DFT results

formula  space group  theory  remark  ω<sub>max</sub>(Γ) [cm^-1]
Ba3GaO  Pm-3m  MACE-MPA-0 (machine-learned potential)  without LO-TO splitting  116